Computed values

1. cubic Be₄CoAl in No. 216, neutral Be antisite on the Al site, 48-atom cell, chemical potentials of the pure elements: TM energy of formation 1.07 eV
2. tetragonal CaPt₂O₄ in No. 131, Sb on the Pt site, 1/8 substitution: r²SCAN+rVV10 energy of substitution -2.22 eV
3. trigonal HfZrN in No. 156: PET-OMat-S (machine-learned potential) atomic volume 16.0 Å3/atom
4. Ag2CdP2S6 in C2/c, sheet, 1 layer: r²SCAN+D4 EA 3.77 eV
5. tetragonal Hf₅CoZn₄ in No. 123, (110) slab, 9.1 Å thick film: DFT-LDA WF 3.96 eV
6. orthorhombic ordered Hf₀.₅Zr₀.₅N in No. 59, (010) slab, 4.5 Å thick film: r²SCAN (remark: doubtful) DOS near E_F (about ±0.2 eV) 0.293 states/eV per atom
7. rhombohedral MgTi₂C in No. 160: AM05 DOS near E_F (about ±0.4 eV) 0.765 states/eV per atom
8. Sc₂FePt, (110) slab, approximately 11 Å thick, with Cu on the outermost Fe sites: r²SCAN (remark: doubtful) DOS near E_F (about ±0.2 eV) 0.360 states/eV per atom